DFT results

Crystal, Symmetry, System, Method, Remark, Result
RbMn4O8, "C2/m, monoclinic", -, Boltzmann equation in the hybrid HSE06, without scattering by spins, ratio of the largest to the smallest principal lattice thermal conductivity at 300 K calculated with the HSE06 hybrid functional 11.0; HSE06 lattice thermal conductivity along the least conductive direction at 300 K 1.24 W/mK; average lattice thermal conductivity at 300 K from the Boltzmann transport equation (HSE06) 8.75 W/mK
BaLaY3Si3O13, "P-1, triclinic", -, HSE06, -, "lattice contribution to the a-axis thermal conductivity at 300 K (HSE06 + BTE) 1.61 W/mK; HSE06 phonon thermal conductivity in the b direction at 300 K from Boltzmann transport theory 1.90 W/mK; lattice part of the thermal conductivity parallel to c at 300 K (Boltzmann transport theory, HSE06 hybrid DFT) 1.92 W/mK; MFP below which phonons contribute 50% of κ_lat at 300 K (HSE06, BTE) 26.3 nm; Tr(κL)/3 of the isotope-pure crystal at 300 K from the phonon Boltzmann equation with HSE06 1.85 W/mK; HSE06-BTE ratio of four-phonon to total scattering for heat-conducting modes at T = 300 K 9.1 %"
BaGa2SiS6, "P1, triclinic", -, HSE06, -, net spin moment 0.00 μB per atom
Zn2WMo2O8, "Cmc2_1, orthorhombic", -, HSE06, -, calculated min. direct gap 2.82 eV; calculated band gap in the presence of spin-orbit coupling 2.79 eV; volumetric mass density 7.36 g/cm³; decomposition energy ΔEd (compound minus competing phases) -10 meV atom⁻¹
TiGeVO6, "P-42_1m, tetragonal", -, "r2SCAN+U with the gap of HSE06, with independent particles", -, extinction coefficient κ of the film at a wavelength of 193 nm 1.18; film refractive index at 193 nm 2.20
Pd2TiO6, "Pnnm, orthorhombic", -, r2SCAN, -, volumetric mass density 6.24 g/cm³; atomization energy per atom 4.71 eV atom⁻¹
SbS2, "C2/m, monoclinic", -, r2SCAN+rVV10, -, net spin moment 0.00 μB per atom
SrPo, "Fm-3m, cubic", "temperature: 300, bands: hse06, carriers: electrons, doping: 19", "AMSET without the carriers' screening of phonons (r2SCAN's bands fitted to HSE06's, with spin-orbit coupling)", -, "n-type Seebeck coefficient S (10¹⁹ cm⁻³, 300 K, AMSET) -276 μV K⁻¹; maximum n-type power factor at 300 K (AMSET) 7.3 μW/(cm K²); AMSET power factor at 300 K and optimal electron doping along the most favourable axis 7.3 μW/(cm K²); thermoelectric power factor (PF) anisotropy ratio, best/worst axis, with electron doping optimised for the best axis (AMSET, T = 300 K) 1.0; peak n-type ZT at 300 K with an assumed lattice thermal conductivity 0.18"
Pd2PtS3, "P-4m2, tetragonal", temperature: 300, "Boltzmann equation in PET-MAD, on a structure that the potential relaxed and DFT didn't", -, "MLIP-BTE fraction of phonon thermal conductivity arising from intermode tunneling at 300 K 0.54 %; τ_4ph⁻¹/τ_tot⁻¹ for heat-carrying phonons at T = 300 K (machine-learned potential, Boltzmann equation) 7.8 %; phonon MFP at 50% of cumulative κL at 300 K from the Boltzmann transport equation with an MLIP 119.2 nm; lattice thermal conductivity along the a axis at 300 K from the Boltzmann transport equation with a machine learning interatomic potential 36.64 W/mK; b-axis lattice thermal conductivity at 300 K (machine-learned interatomic potential, phonon BTE) 36.64 W/mK; c-axis phonon thermal conductivity κph at T = 300 K (Boltzmann transport equation, MLFF) 18.61 W/mK"
MgTi(BO3)2, "R-3, rhombohedral", -, r2SCAN, -, direction-averaged CLTE at 300 K (full QHA with r2SCAN) 7.7 ×10⁻⁶ K⁻¹; fraction of the positive contribution to thermal expansion canceled by modes with negative Grüneisen parameters at 300 K (r2SCAN) 0.00 %; ratio of lattice thermal conductivity to coefficient of linear thermal expansion at 300 K (r2SCAN) 1.72 MW/m
Tl2Ca2O5, Cmcm, (130) surface, r2SCAN, -, surface energy σ 0.79 J/m²
Ti6Fe7, I4/mmm, -, r2SCAN, -, decomposition energy ΔEd (compound minus competing phases) 23 meV atom⁻¹; density of states at the Fermi level 0.28 per eV per atom